bare TiN(100), ordered monolayer of the carboxylic acid C7HF5O2 (R-COOH → RCOO* + ½ H2, R = pentafluorophenyl), 2.8 molecules per nm², 1 per cell
functional: optB88-vdW on rev-vdW-DF2 geometries
remark: not checked against measurements
energy change per molecule on reaction of the gas with the uncoated surface (negative if energy is released): -2.95 eV

clean TiC(100) surface, ordered monolayer of the phosphonic acid C12H27O3P (R-PO(OH)2 → RPO3H* + ½ H2, R = dodecyl), Γ = 4.29 molecules nm⁻², 2/cell
functional: BEEF-vdW on rev-vdW-DF2 geometries
remark: not checked against measurements
energy change per molecule on reaction of the gas with the uncoated surface (negative if energy is released): -2.14 eV
bare-substrate work function: 4.65 eV

adsorbate-free Al(111) surface, ordered monolayer of the carboxylic acid C7HF5O2 (R-COOH → RCOO* + ½ H2, R = pentafluorophenyl), Γ = 4.15 molecules nm⁻², 2/cell
functional: r2SCAN+rVV10 on rev-vdW-DF2 geometries
remark: not checked against measurements; a thicker slab binds a little more weakly
energy change per molecule on reaction of the gas with the uncoated surface (negative if energy is released): -2.40 eV

bare tetragonal SrTiO3(001), SrO-ended, ordered monolayer of the thiol C8H18S (R-SH → RS* + H*, R = octyl, H* on a surface anion), Γ = 4.95 molecules nm⁻², 3/cell
functional: r2SCAN+rVV10 on rev-vdW-DF2 geometries
remark: not checked against measurements; protons moved, so the layer isn't quite the equation's product
energy change per molecule on reaction of the gas with the uncoated surface (negative if energy is released): -1.85 eV

adsorbate-free Ta(110) surface, ordered monolayer of the alkyne C10H18 (R-C≡CH → RCC* + ½ H2, R = octyl), Γ = 4.35 molecules nm⁻², 1/cell
functional: r2SCAN+rVV10 on rev-vdW-DF2 geometries
remark: not checked against measurements
energy change per molecule on reaction of the gas with the uncoated surface (negative if energy is released): -4.98 eV
bare-substrate work function: 5.01 eV

adsorbate-free hexagonal-phase La2O3(0001), ordered monolayer of the phosphonic acid C10H6F17O3P (R-PO(OH)2 → RPO3H* + H*, R = 1H,1H,2H,2H-perfluorodecyl, H* on a surface anion), Γ = 2.99 molecules nm⁻², 2/cell
functional: optB88-vdW on rev-vdW-DF2 geometries
remark: not checked against measurements; protons moved, so the layer isn't quite the equation's product; includes a rearrangement of the surface
energy change per molecule on reaction of the gas with the uncoated surface (negative if energy is released): -4.84 eV

clean ZrN(100) surface, ordered monolayer of the thiol C12H26S (R-SH → RS* + ½ H2, R = dodecyl), Γ = 4.77 molecules nm⁻², 1/cell
functional: rev-vdW-DF2
remark: not checked against measurements
energy change per molecule on reaction of the gas with the uncoated surface (negative if energy is released): -2.78 eV
reaction energy per unit area relative to the uncoated surface and gas-phase molecules (negative = favorable): -13.3 eV/nm²
bare-substrate work function: 2.73 eV

bare θ-TaN(0001), ending in Ta, ordered monolayer of the phosphonic acid C12H27O3P (R-PO(OH)2 → RPO3H* + ½ H2, R = dodecyl), 3.84 molecules per nm², 2 per cell
functional: optB88-vdW on rev-vdW-DF2 geometries
remark: not checked against measurements; the uncoated surface has a lower, rebuilt form; a head's P has sunk onto the metal, so it's no plain phosphonate; a packing with broken molecules is lower, so the layer may not last; a proton has passed between the heads, so the equation gives their average form
energy change per molecule on reaction of the gas with the uncoated surface (negative if energy is released): -4.73 eV

adsorbate-free Cu(110) surface, ordered monolayer of the carboxylic acid C7H6O2 (R-COOH → RCOO* + ½ H2, R = phenyl), Γ = 3.72 molecules nm⁻², 1/cell
functional: optB88-vdW on rev-vdW-DF2 geometries
remark: not checked against measurements; a thicker slab binds a little more weakly
energy change per molecule on reaction of the gas with the uncoated surface (negative if energy is released): -1.62 eV

rutile GeO2, clean (110) surface, ordered monolayer of the sulfonic acid C18H38O3S (R-SO3H → RSO3* + H*, R = octadecyl, H* on a surface anion), Γ = 3.74 molecules nm⁻², 2/cell
functional: rev-vdW-DF2
remark: not checked against measurements; sensitive to the slab's thickness
energy change per molecule on reaction of the gas with the uncoated surface (negative if energy is released): -3.35 eV
reaction energy per unit area relative to the uncoated surface and gas-phase molecules (negative = favorable): -12.5 eV/nm²

bare AlN(10-10), ordered monolayer of the thiol C6H5F9S (R-SH → RS* + H*, R = 1H,1H,2H,2H-perfluorohexyl, H* on a surface anion), 3.24 molecules per nm², 1 per cell
functional: optB88-vdW on rev-vdW-DF2 geometries
remark: not checked against measurements
energy change per molecule on reaction of the gas with the uncoated surface (negative if energy is released): -3.80 eV

bare wurtzite ZnO(10-10), ordered monolayer of the thiol C2H6S (R-SH → RS* + H*, R = ethyl, H* on a surface anion), 4.47 molecules per nm², 3 per cell
functional: BEEF-vdW on rev-vdW-DF2 geometries
remark: not checked against measurements
energy change per molecule on reaction of the gas with the uncoated surface (negative if energy is released): -1.62 eV

adsorbate-free Rh(111) surface, ordered monolayer of the sulfonic acid C6H6O3S (R-SO3H → RSO3* + ½ H2, R = phenyl), Γ = 3.22 molecules nm⁻², 1/cell
functional: rev-vdW-DF2
remark: not checked against measurements
energy change per molecule on reaction of the gas with the uncoated surface (negative if energy is released): -1.35 eV
reaction energy per unit area relative to the uncoated surface and gas-phase molecules (negative = favorable): -4.3 eV/nm²
bare-substrate work function: 5.46 eV

clean RuO2(110) surface, ordered monolayer of the amine C12H27N (R-NH2 → RNH2*, R = dodecyl), Γ = 5.1 molecules nm⁻², 2/cell
functional: optB88-vdW on rev-vdW-DF2 geometries
remark: not checked against measurements; r2SCAN+rVV10's magnetism here may be an artefact; not every molecule is bonded to the surface; without spin, though the layer may be magnetic
energy change per molecule on reaction of the gas with the uncoated surface (negative if energy is released): -2.75 eV

bare m-HfO2(001) surface, ordered monolayer of the phosphonic acid C6H6F9O3P (R-PO(OH)2 → RPO3H* + H*, R = 1H,1H,2H,2H-perfluorohexyl, H* on a surface anion), Γ = 2.53 molecules nm⁻², 2/cell
functional: BEEF-vdW on rev-vdW-DF2 geometries
remark: not checked against measurements; the surface may rebuild to a lower form; protons moved, so the layer isn't quite the equation's product; includes a rearrangement of the surface
energy change per molecule on reaction of the gas with the uncoated surface (negative if energy is released): -3.36 eV

bare RuAl(110), ordered monolayer of the alcohol C18H38O (R-OH → RO* + ½ H2, R = octadecyl), 3.99 molecules per nm², 1 per cell
functional: rev-vdW-DF2
remark: not checked against measurements; r2SCAN+rVV10's magnetism here may be an artefact
energy change per molecule on reaction of the gas with the uncoated surface (negative if energy is released): -2.55 eV
reaction energy per unit area relative to the uncoated surface and gas-phase molecules (negative = favorable): -10.2 eV/nm²
bare-substrate work function: 5.03 eV

adsorbate-free W(110) surface, ordered monolayer of the carboxylic acid C7HF5O2 (R-COOH → RCOO* + ½ H2, R = pentafluorophenyl), Γ = 3.54 molecules nm⁻², 2/cell
functional: r2SCAN+rVV10 on rev-vdW-DF2 geometries
remark: not checked against measurements; a carboxylate has bent over, and binds through its carbon too
energy change per molecule on reaction of the gas with the uncoated surface (negative if energy is released): -2.86 eV

bare Co(0001), ordered monolayer of the sulfonic acid C10H5F17O3S (R-SO3H → RSO3* + ½ H2, R = 1H,1H,2H,2H-perfluorodecyl), 2.72 molecules per nm², 1 per cell
functional: optB88-vdW on rev-vdW-DF2 geometries
remark: not checked against measurements
energy change per molecule on reaction of the gas with the uncoated surface (negative if energy is released): -2.55 eV

clean NiAl(110) surface, ordered monolayer of the carboxylic acid C19H38O2 (R-COOH → RCOO* + ½ H2, R = octadecyl), Γ = 3.46 molecules nm⁻², 2/cell
functional: optB88-vdW on rev-vdW-DF2 geometries
remark: not checked against measurements
energy change per molecule on reaction of the gas with the uncoated surface (negative if energy is released): -3.69 eV

rutile TiO2, clean (110) surface, ordered monolayer of the phosphonic acid C11H23O3P (R-PO(OH)2 → RPO3H* + H*, R = undec-10-enyl, H* on a surface anion), Γ = 2.61 molecules nm⁻², 1/cell
functional: rev-vdW-DF2
remark: not checked against measurements; sensitive to the slab's thickness
energy change per molecule on reaction of the gas with the uncoated surface (negative if energy is released): -3.37 eV
reaction energy per unit area relative to the uncoated surface and gas-phase molecules (negative = favorable): -8.8 eV/nm²

bare m-ZrO2(001) surface, ordered monolayer of the thiol C10H5F17S (R-SH → RS* + H*, R = 1H,1H,2H,2H-perfluorodecyl, H* on a surface anion), Γ = 2.48 molecules nm⁻², 2/cell
functional: BEEF-vdW on rev-vdW-DF2 geometries
remark: not checked against measurements; the surface may rebuild to a lower form; includes a rearrangement of the surface
energy change per molecule on reaction of the gas with the uncoated surface (negative if energy is released): -1.95 eV

bare rutile SnO2(110), ordered monolayer of C6H6O (R-OH → RO* + H*, R = phenyl, H* on a surface anion), 3.11 molecules per nm², 2 per cell
functional: r2SCAN+rVV10 on rev-vdW-DF2 geometries
remark: not checked against measurements; sensitive to the slab's thickness
energy change per molecule on reaction of the gas with the uncoated surface (negative if energy is released): -2.26 eV

clean GaN(10-10) surface, ordered monolayer of the thiol C11H25NS (R-SH → RS* + H*, R = 11-aminoundecyl, H* on a surface anion), Γ = 4.06 molecules nm⁻², 2/cell
functional: rev-vdW-DF2
remark: not checked against measurements
energy change per molecule on reaction of the gas with the uncoated surface (negative if energy is released): -3.68 eV
reaction energy per unit area relative to the uncoated surface and gas-phase molecules (negative = favorable): -14.9 eV/nm²

tetragonal W2N of β-Mo2N type, bare (001) surface, ordered monolayer of the amine C12H27N (R-NH2 → RNH2*, R = dodecyl), Γ = 5.46 molecules nm⁻², 1/cell
functional: rev-vdW-DF2
remark: not checked against measurements; the uncoated surface has a lower, rebuilt form
energy change per molecule on reaction of the gas with the uncoated surface (negative if energy is released): -2.18 eV
reaction energy per unit area relative to the uncoated surface and gas-phase molecules (negative = favorable): -11.9 eV/nm²